DFT results

Calculations on Cu5Ni4 (space group I4/mmm) with r2SCAN-L (remark: doubtful: it includes the strain energy of another functional's geometry) yield an energy of formation of 0.03 eV per atom. With r²SCAN, we obtain for Mg2Sn2P3As (space group C2) a lattice constant a of 13.02 Å, a lattice constant b of 5.933 Å and a lattice constant c of 5.968 Å. Calculations on a neutral Ta-on-Au antisite in Ta3Au (space group P4/mmm) (32-atom cell, Ta-rich) with LAK (remark: doubtful: it includes the strain energy of another functional's geometry) yield a defect formation energy of 0.00 eV. With r2SCAN+rVV10, we obtain for a (10-10)-oriented GaCo3Fe2 surface (space group P-3m1) (6.9 Å thick layer) a net moment of 1.76 μB per atom. Calculations on WSi7GeC7 (space group Cm) (intermediate defect pair) with r2SCAN+SOC (remark: doubtful: it includes the strain energy of another functional's geometry) yield an interaction energy of the pair (negative for attraction) of -1.307 eV. With HSE06, we obtain for a Cl_Se center (site 1 of 3) in a sheet of In6TeS2Se3 (with 16.7% chlorine) (remark: doubtful) a work function of 4.02 eV. Calculations on a V_P⁰ center in ZnCaSrPAs (space group Cmc2_1) (30-atom cell, μi = μi(pure element)) with PBEsol yield a defect formation energy of 3.29 eV. Calculations on a (010)-oriented Au3YCa2 surface (space group Cmmm) (22.8 Å thick layer) with HSE06 yield a work function of 2.91 eV. Calculations on PtCoB2 (space group C2/m) with HSE06 yield a computed band gap of 0.00 eV. With PBEsol, we obtain for a Gd_Cd center in chalcopyrite SnCdAs2 (site fraction 1/8) a lattice constant a of 6.165 Å, a lattice constant c of 12.03 Å, a mean distance from the doped site to its 4 nearest neighbours of 2.791 Å and a change in volume per atom of 2.165 %. With HSE06, we obtain for BaAu2Ga2 (space group P4/nmm) a density of states within about 0.4 eV of the Fermi level of 0.472 states/eV per atom. With LDA, we obtain for Sn3MoS4Te4 (space group Cm) a density of states within about 0.4 eV of the Fermi level of 0.514 states/eV per atom. Calculations on Pt5Cr3 (space group Cmmm) with LDA yield a computed band gap of 0.00 eV. Calculations on Sn2Cu2InYS6 (space group C2) with LAK (remark: doubtful: it includes the strain energy of another functional's geometry) yield an energy of mixing from YCuSnS3 and InCuSnS3 in the Ama2 structure of 1.704 meV/atom. With PBEsol, we obtain for Ga3AlIrCo3 (space group Pmmm) a volume of 12.1 Å³ per atom. Calculations on B2Al3N5 (space group Imm2) with PBEsol (remark: doubtful) yield a hole mass (harmonic mean over directions) of 0.803 m_e. Calculations on the (10-10) surface of SrSn2Se3 (space group P-3m1) (7.4 Å film) with PBEsol yield a mean distance to the nearest neighbour of 2.741 Å, a distance between the film's outermost nuclei of 6.170 Å and a shortest distance between two atoms of 2.610 Å. With LDA, we obtain for a (110)-oriented Cu2NiFe surface (space group P4mm) (7.1 Å thick layer) (remark: doubtful: it includes the strain energy of another functional's geometry) a surface energy of 2.41 J/m². Calculations on a (010)-oriented IrB surface (space group Pnma) (5.7 Å thick layer) with HSE06 yield a density of states within about 0.4 eV of the Fermi level of 0.187 states/eV per atom. Calculations on beta-USi2 (space group P6/mmm) with r²SCAN yield a density of states within about 0.2 eV of the Fermi level of 1.282 states/eV per atom, a mean Fermi velocity of 2.498 10⁵ m/s, a spin polarisation near the Fermi level of 45.55 % and a largest spin moment on one atom of 1.964 μB. With vdW-DF, we obtain for a Cd_Mg center in GaRhMg (space group P31m) (site fraction 1/9) a density of states within about 0.4 eV of the Fermi level of 0.379 states/eV per atom. With r²SCAN, we obtain for MoCr3B4 (space group Cm) a volume of 8.8 Å³ per atom. With PBEsol+DMFT, we obtain for a Sb_Ni center (site 1 of 2) in NiCsF3 (space group R3m) (site fraction 1/6) a largest lasting moment of a d shell in the paramagnet of 1.948 μB and a largest instantaneous moment of a d shell of 1.962 μB. With HSE12s, we obtain for Na6P2SbSe7 (space group Cm) (two dopants in close proximity) a computed widest gap near the Fermi level of 0.873 eV and a computed gap between filled and empty levels of 0.873 eV. Calculations on Nb6TiHf (space group Cmmm) with r²SCAN yield a lattice constant a of 6.623 Å, a lattice constant b of 9.437 Å and a lattice constant c of 4.686 Å. Calculations on CuAg4S2 (space group R-3m) with PBEsol yield an energy of formation of 0.00 eV per atom. Calculations on TiWHf2C4 (space group R3m) with LDA yield a density of states within about 0.4 eV of the Fermi level of 0.261 states/eV per atom. Calculations on a (100)-oriented MnTiO4 surface (space group I-4m2) (3.7 Å thick layer) with r²SCAN yield an electron affinity of 5.77 eV. With HSE06, we obtain for FeYF6 (space group Fm-3m) a net moment of 0.62 μB per atom. Calculations on the (11-20) surface of RbGeO6I (space group P312) (7.6 Å film) with HSE06 yield an ionization potential of 7.41 eV. With r²SCAN, we obtain for a (001)-oriented Ni5Co6Ir surface (space group Immm) (15.7 Å thick layer) a work function of 4.55 eV. Calculations on SrHfCu4Al2 (space group P-6m2) with HSE06 yield a density of states within about 0.4 eV of the Fermi level of 0.352 states/eV per atom.